{"formula": "amorphous indium zinc oxide with an atomic In:Zn ratio of 1:3", "case": "Zn atom (bonded to 5 O; 3.93 Å from the defect) at interstitial H (charge +1; as a hydroxyl; nearest metals Zn at 2.2 Å, Zn at 2.3 Å, Zn at 2.5 Å, Zn at 2.7 Å and Zn at 2.7 Å)", "xc": "r²SCAN", "remark": "not checked against measurements; a learned potential made the glass; without the cell's charged background, about 0.2 eV higher per unit of positive charge; with the core hole its sign may differ", "initial-state Zn 1s core-level binding energy shift relative to the Zn average in the defect-free film [eV]": -0.28, "Zn 1s binding energy shift in the initial-state approximation, relative to the same atom without the defect [eV]": 0.14}
{"formula": "In-Ga-Zn oxide (amorphous, 1:1:4 metal atomic ratio)", "case": "Zn atom (with a share of the trapped electrons; neighbours O at 2.04, 2.05 and 2.11 Å; nearest metal Zn at 2.58 Å; 1.67 Å from the defect) at an O vacancy (charge 0; the missing O was bonded to 3 Zn; nearest metals Zn at 1.6 Å, Zn at 1.7 Å, Zn at 2.1 Å, Zn at 3.0 Å and Zn at 3.0 Å)", "xc": "r²SCAN", "remark": "not checked against measurements; a learned potential made the glass; with the core hole its sign may differ", "initial-state Zn 1s core-level binding energy shift relative to the Zn average in the defect-free film [eV]": 0.49, "Zn 1s binding energy shift in the initial-state approximation, relative to the same atom without the defect [eV]": 0.59}
{"formula": "amorphous indium zinc oxide with an atomic In:Zn ratio of 1:5", "case": "Zn atom (bonded to 4 O; 2.50 Å from the defect) at interstitial H (charge +1; as a hydroxyl; nearest metals Zn at 2.4 Å, Zn at 2.4 Å, Zn at 2.5 Å, Zn at 2.6 Å and Zn at 2.7 Å)", "xc": "r²SCAN", "remark": "not checked against measurements; a learned potential made the glass; includes a lasting rearrangement of the glass; without the cell's charged background, about 0.2 eV higher per unit of positive charge; with the core hole its sign may differ", "initial-state Zn 1s core-level binding energy shift relative to the Zn average in the defect-free film [eV]": 0.16, "Zn 1s binding energy shift in the initial-state approximation, relative to the same atom without the defect [eV]": 0.01}
{"formula": "amorphous indium zinc oxide with an atomic In:Zn ratio of 5:1", "case": "Zn atom (bonded to 5 O; to 4 O without the defect; 2.72 Å from the defect) at an O vacancy holding two H (charge 0; as two H on metals; the missing O was bonded to 2 In and 1 Zn; nearest metals Zn at 2.0 Å, In at 2.2 Å, In at 2.5 Å, Zn at 2.7 Å and In at 3.5 Å)", "xc": "r²SCAN", "remark": "not checked against measurements; a learned potential made the glass; includes a lasting rearrangement of the glass; with the core hole its sign may differ", "initial-state Zn 1s core-level binding energy shift relative to the Zn average in the defect-free film [eV]": -0.04, "Zn 1s binding energy shift in the initial-state approximation, relative to the same atom without the defect [eV]": 0.07}
{"formula": "amorphous indium zinc oxide with an atomic In:Zn ratio of 1:1", "case": "Zn atom (bonded to 4 O; 3.83 Å from the defect) at interstitial H (charge -1; as H on metal; nearest metals In at 1.8 Å, In at 1.9 Å, Zn at 2.9 Å, Zn at 3.0 Å and Zn at 3.2 Å)", "xc": "r²SCAN", "remark": "not checked against measurements; a learned potential made the glass; usually not the lowest form at this charge; without the cell's charged background, about 0.2 eV higher per unit of positive charge; with the core hole its sign may differ", "initial-state Zn 1s core-level binding energy shift relative to the Zn average in the defect-free film [eV]": 0.24, "Zn 1s binding energy shift in the initial-state approximation, relative to the same atom without the defect [eV]": -0.16}
{"formula": "amorphous gallium zinc oxide with an atomic Ga:Zn ratio of 1:2", "case": "Zn atom (bonded to 3 O; to 4 O without the defect; 1.79 Å from the defect) at an O vacancy holding one H (charge -1; as H on metal; the missing O was bonded to 4 Zn; nearest metals Zn at 1.8 Å, Zn at 1.8 Å, Zn at 2.0 Å, Zn at 2.2 Å and Ga at 3.1 Å)", "xc": "r²SCAN", "remark": "not checked against measurements; a learned potential made the glass; it may ionize in a larger cell; metals trap two of the electrons, and in HSE06 such forms are almost never as stable as charge +1; without the cell's charged background, about 0.2 eV higher per unit of positive charge; with the core hole its sign may differ", "initial-state Zn 1s core-level binding energy shift relative to the Zn average in the defect-free film [eV]": 0.36, "Zn 1s binding energy shift in the initial-state approximation, relative to the same atom without the defect [eV]": 0.45}
{"formula": "In-Ga-Zn oxide (amorphous, 2:1:3 metal atomic ratio)", "case": "Zn atom (bonded to 4 O; 3.35 Å from the defect) at an O vacancy holding one H (charge +1; as H on metal; the missing O was bonded to 3 In; nearest metals In at 2.1 Å, In at 2.2 Å, In at 2.6 Å, Ga at 2.7 Å and Ga at 3.2 Å)", "xc": "r²SCAN", "remark": "not checked against measurements; a learned potential made the glass; without the cell's charged background, about 0.2 eV higher per unit of positive charge; with the core hole its sign may differ", "initial-state Zn 1s core-level binding energy shift relative to the Zn average in the defect-free film [eV]": -0.13, "Zn 1s binding energy shift in the initial-state approximation, relative to the same atom without the defect [eV]": 0.14}
{"formula": "amorphous gallium zinc oxide with an atomic Ga:Zn ratio of 1:5", "case": "Zn atom (bonded to 4 O; 3.73 Å from the defect) at an O vacancy holding one H (charge -1; as H on metal; the missing O was bonded to 4 Zn; nearest metals Zn at 1.6 Å, Zn at 1.7 Å, Zn at 1.7 Å, Zn at 2.2 Å and Zn at 3.5 Å)", "xc": "r²SCAN", "remark": "not checked against measurements; a learned potential made the glass; metals trap two of the electrons, and in HSE06 such forms are almost never as stable as charge +1; without the cell's charged background, about 0.2 eV higher per unit of positive charge; with the core hole its sign may differ", "initial-state Zn 1s core-level binding energy shift relative to the Zn average in the defect-free film [eV]": -0.12, "Zn 1s binding energy shift in the initial-state approximation, relative to the same atom without the defect [eV]": -0.11}
{"formula": "In-Ga-Zn oxide (amorphous, 1:3:6 metal atomic ratio)", "case": "Zn atom (bonded to 4 O; 3.11 Å from the defect) at an O vacancy holding one H (charge -1; as H on metal; the missing O was bonded to 3 In and 1 Zn; nearest metals In at 2.1 Å, Zn at 2.3 Å, In at 2.4 Å, In at 2.4 Å and In at 3.1 Å)", "xc": "r²SCAN", "remark": "not checked against measurements; a learned potential made the glass; it may ionize in a larger cell; metals trap two of the electrons, and in HSE06 such forms are almost never as stable as charge +1; without the cell's charged background, about 0.2 eV higher per unit of positive charge; with the core hole its sign may differ", "initial-state Zn 1s core-level binding energy shift relative to the Zn average in the defect-free film [eV]": 0.16, "Zn 1s binding energy shift in the initial-state approximation, relative to the same atom without the defect [eV]": 0.01}
{"formula": "amorphous indium zinc oxide with an atomic In:Zn ratio of 1:2", "case": "Zn atom (bonded to 4 O; 3.67 Å from the defect) at an O vacancy (charge +2; the missing O was bonded to 4 Zn; nearest metals Zn at 2.0 Å, Zn at 2.4 Å, Zn at 2.8 Å, Zn at 2.8 Å and Zn at 3.1 Å)", "xc": "r²SCAN", "remark": "not checked against measurements; a learned potential made the glass; includes a lasting rearrangement of the glass; without the cell's charged background, about 0.2 eV higher per unit of positive charge; with the core hole its sign may differ", "initial-state Zn 1s core-level binding energy shift relative to the Zn average in the defect-free film [eV]": 0.03, "Zn 1s binding energy shift in the initial-state approximation, relative to the same atom without the defect [eV]": 0.21}
{"formula": "amorphous InGaZnO4", "case": "Zn atom (bonded to 4 O; 3.27 Å from the defect) at an O vacancy with one H 2.2 Å away (charge -1; as H on metal; the missing O was bonded to 1 Ga and 2 Zn; the metals nearest to the vacant site are Zn at 1.6 Å, Ga at 1.7 Å, Zn at 1.7 Å, Zn at 2.7 Å and Zn at 3.3 Å)", "xc": "r²SCAN", "remark": "not checked against measurements; a learned potential made the glass; it may ionize in a larger cell; metals trap two of the electrons, and in HSE06 such forms are almost never as stable as charge +1; without the cell's charged background, about 0.2 eV higher per unit of positive charge; with the core hole its sign may differ", "initial-state Zn 1s core-level binding energy shift relative to the Zn average in the defect-free film [eV]": -0.52, "Zn 1s binding energy shift in the initial-state approximation, relative to the same atom without the defect [eV]": -0.13}
{"formula": "In-Ga-Zn oxide (amorphous, 1:3:2 metal atomic ratio)", "case": "Zn atom (bonded to 4 O and 1 H; to 4 O without the defect; 2.08 Å from the defect) at an O vacancy with one H 3.6 Å away (charge -1; as H on metal; the missing O was bonded to 1 Ga and 3 Zn; the metals nearest to the vacant site are Zn at 1.2 Å, Ga at 1.6 Å, Zn at 2.4 Å, Ga at 3.0 Å and Ga at 3.5 Å)", "xc": "r²SCAN", "remark": "not checked against measurements; a learned potential made the glass; metals trap two of the electrons, and in HSE06 such forms are almost never as stable as charge +1; without the cell's charged background, about 0.2 eV higher per unit of positive charge; with the core hole its sign may differ", "initial-state Zn 1s core-level binding energy shift relative to the Zn average in the defect-free film [eV]": 0.16, "Zn 1s binding energy shift in the initial-state approximation, relative to the same atom without the defect [eV]": 0.14}
{"formula": "In-Ga-Zn oxide (amorphous, 1:1:2 metal atomic ratio)", "case": "Zn atom (neighbours O at 1.96, 1.98 and 2.03 Å; H at 1.73 Å; nearest metal Ga at 2.75 Å; 1.73 Å from the defect) at interstitial H (charge -1; as H on metal; nearest metals Zn at 1.7 Å, In at 2.0 Å, In at 2.8 Å, Zn at 3.1 Å and Ga at 3.4 Å)", "xc": "r²SCAN", "remark": "not checked against measurements; a learned potential made the glass; usually not the lowest form at this charge; without the cell's charged background, about 0.2 eV higher per unit of positive charge; with the core hole its sign may differ", "initial-state Zn 1s core-level binding energy shift relative to the Zn average in the defect-free film [eV]": 0.23, "Zn 1s binding energy shift in the initial-state approximation, relative to the same atom without the defect [eV]": 0.09}
{"formula": "amorphous In-Ga-Zn oxide (In:Ga:Zn = 4:2:3)", "case": "Zn atom (bonded to 4 O and 1 H; to 4 O without the defect; 1.75 Å from the defect) at an O vacancy with one H 2.8 Å away (charge -1; as H on metal; the missing O was bonded to 3 In; the metals nearest to the vacant site are In at 1.9 Å, In at 2.0 Å, In at 2.5 Å, In at 3.1 Å and In at 3.2 Å)", "xc": "r²SCAN", "remark": "not checked against measurements; a learned potential made the glass; metals trap two of the electrons, and in HSE06 such forms are almost never as stable as charge +1; without the cell's charged background, about 0.2 eV higher per unit of positive charge; with the core hole its sign may differ", "initial-state Zn 1s core-level binding energy shift relative to the Zn average in the defect-free film [eV]": -0.08, "Zn 1s binding energy shift in the initial-state approximation, relative to the same atom without the defect [eV]": 0.02}
{"formula": "In-Ga-Zn oxide (amorphous, 2:1:2 metal atomic ratio)", "case": "Zn atom (bonded to 4 O; 2.43 Å from the defect) at interstitial H (charge -1; as a hydroxyl; nearest metals Zn at 2.4 Å, In at 2.5 Å, Zn at 2.7 Å, In at 2.9 Å and In at 3.0 Å)", "xc": "r²SCAN", "remark": "not checked against measurements; a learned potential made the glass; it may ionize in a larger cell; metals trap two of the electrons, and in HSE06 such forms are almost never as stable as charge +1; without the cell's charged background, about 0.2 eV higher per unit of positive charge; with the core hole its sign may differ", "initial-state Zn 1s core-level binding energy shift relative to the Zn average in the defect-free film [eV]": 0.24, "Zn 1s binding energy shift in the initial-state approximation, relative to the same atom without the defect [eV]": 0.35}
{"formula": "In-Ga-Zn oxide (amorphous, 10:1:1 metal atomic ratio)", "case": "Zn atom (bonded to 4 O; 3.63 Å from the defect) at an O vacancy (charge 0; the missing O was bonded to 3 In; nearest metals In at 2.1 Å, In at 2.2 Å, In at 2.8 Å, In at 3.6 Å and In at 3.6 Å)", "xc": "r²SCAN", "remark": "not checked against measurements; a learned potential made the glass; it may ionize in a larger cell; includes a lasting rearrangement of the glass; with the core hole its sign may differ", "initial-state Zn 1s core-level binding energy shift relative to the Zn average in the defect-free film [eV]": -0.37, "Zn 1s binding energy shift in the initial-state approximation, relative to the same atom without the defect [eV]": -0.09}
{"formula": "In-Ga-Zn oxide (amorphous, 5:1:6 metal atomic ratio)", "case": "Zn atom (bonded to 4 O; 3.66 Å from the defect) at an O vacancy holding one H (charge +1; as H on metal; the missing O was bonded to 3 In and 1 Zn; nearest metals Zn at 2.0 Å, In at 2.3 Å, In at 2.4 Å, In at 2.8 Å and In at 2.8 Å)", "xc": "r²SCAN", "remark": "not checked against measurements; a learned potential made the glass; without the cell's charged background, about 0.2 eV higher per unit of positive charge; with the core hole its sign may differ", "initial-state Zn 1s core-level binding energy shift relative to the Zn average in the defect-free film [eV]": 0.36, "Zn 1s binding energy shift in the initial-state approximation, relative to the same atom without the defect [eV]": -0.05}
{"formula": "amorphous indium zinc oxide with an atomic In:Zn ratio of 2:1", "case": "Zn atom (bonded to 5 O; 3.59 Å from the defect) at interstitial H (charge -1; as H on metal; nearest metals Zn at 1.7 Å, In at 1.9 Å, In at 2.7 Å, In at 3.1 Å and In at 3.2 Å)", "xc": "r²SCAN", "remark": "not checked against measurements; a learned potential made the glass; usually not the lowest form at this charge; without the cell's charged background, about 0.2 eV higher per unit of positive charge; with the core hole its sign may differ", "initial-state Zn 1s core-level binding energy shift relative to the Zn average in the defect-free film [eV]": -0.86, "Zn 1s binding energy shift in the initial-state approximation, relative to the same atom without the defect [eV]": -0.10}
{"formula": "In-Ga-Zn oxide (amorphous, 1:4:1 metal atomic ratio)", "case": "Zn atom (bonded to 4 O; 3.06 Å from the defect) at interstitial H (charge +1; as a hydroxyl; nearest metals Ga at 2.4 Å, Ga at 2.4 Å, Zn at 2.4 Å, Ga at 2.8 Å and Zn at 3.1 Å)", "xc": "r²SCAN", "remark": "not checked against measurements; a learned potential made the glass; without the cell's charged background, about 0.2 eV higher per unit of positive charge; with the core hole its sign may differ", "initial-state Zn 1s core-level binding energy shift relative to the Zn average in the defect-free film [eV]": 0.12, "Zn 1s binding energy shift in the initial-state approximation, relative to the same atom without the defect [eV]": 0.07}
{"formula": "In-Ga-Zn oxide (amorphous, 3:2:1 metal atomic ratio)", "case": "Zn atom (bonded to 5 O; 3.55 Å from the defect) at interstitial H (charge +1; as a hydroxyl; nearest metals Ga at 2.4 Å, Ga at 2.6 Å, Ga at 2.6 Å, In at 2.6 Å and In at 2.9 Å)", "xc": "r²SCAN", "remark": "not checked against measurements; a learned potential made the glass; without the cell's charged background, about 0.2 eV higher per unit of positive charge; with the core hole its sign may differ", "initial-state Zn 1s core-level binding energy shift relative to the Zn average in the defect-free film [eV]": -0.20, "Zn 1s binding energy shift in the initial-state approximation, relative to the same atom without the defect [eV]": 0.14}
{"formula": "amorphous gallium zinc oxide with an atomic Ga:Zn ratio of 5:1", "case": "Zn atom (bonded to 5 O; 3.92 Å from the defect) at an O vacancy holding two H (charge 0; as two H on metals; the missing O was bonded to 3 Ga; nearest metals Ga at 1.9 Å, Ga at 2.1 Å, Ga at 2.6 Å, Ga at 3.0 Å and Ga at 3.4 Å)", "xc": "r²SCAN", "remark": "not checked against measurements; a learned potential made the glass; with the core hole its sign may differ", "initial-state Zn 1s core-level binding energy shift relative to the Zn average in the defect-free film [eV]": -0.35, "Zn 1s binding energy shift in the initial-state approximation, relative to the same atom without the defect [eV]": -0.12}
{"formula": "amorphous Ga-Zn oxide (Ga:Zn = 2:1)", "case": "Zn atom (bonded to 3 O and 1 H; to 4 O without the defect; 1.67 Å from the defect) at interstitial H (charge -1; as H on metal; nearest metals Zn at 1.6 Å, Zn at 1.7 Å, Zn at 2.8 Å, Ga at 3.0 Å and Zn at 3.1 Å)", "xc": "r²SCAN", "remark": "not checked against measurements; a learned potential made the glass; usually not the lowest form at this charge; without the cell's charged background, about 0.2 eV higher per unit of positive charge; with the core hole its sign may differ", "initial-state Zn 1s core-level binding energy shift relative to the Zn average in the defect-free film [eV]": 0.61, "Zn 1s binding energy shift in the initial-state approximation, relative to the same atom without the defect [eV]": 0.03}
{"formula": "amorphous gallium zinc oxide with an atomic Ga:Zn ratio of 1:1", "case": "Zn atom (bonded to 4 O; 3.76 Å from the defect) at interstitial H (charge +1; as a hydroxyl; nearest metals Zn at 2.5 Å, Ga at 2.5 Å, Zn at 2.5 Å, Zn at 2.6 Å and Ga at 2.8 Å)", "xc": "r²SCAN", "remark": "not checked against measurements; a learned potential made the glass; includes a lasting rearrangement of the glass; without the cell's charged background, about 0.2 eV higher per unit of positive charge; with the core hole its sign may differ", "initial-state Zn 1s core-level binding energy shift relative to the Zn average in the defect-free film [eV]": -0.51, "Zn 1s binding energy shift in the initial-state approximation, relative to the same atom without the defect [eV]": 0.10}
{"formula": "In-Ga-Zn oxide (amorphous, 3:1:1 metal atomic ratio)", "case": "Zn atom (bonded to 5 O; 3.93 Å from the defect) at an O vacancy (charge 0; the missing O was bonded to 2 In and 2 Zn; nearest metals In at 1.6 Å, In at 1.8 Å, Zn at 2.3 Å, Zn at 2.5 Å and Zn at 3.2 Å)", "xc": "r²SCAN", "remark": "not checked against measurements; a learned potential made the glass; includes a lasting rearrangement of the glass; with the core hole its sign may differ", "initial-state Zn 1s core-level binding energy shift relative to the Zn average in the defect-free film [eV]": 0.02, "Zn 1s binding energy shift in the initial-state approximation, relative to the same atom without the defect [eV]": 0.37}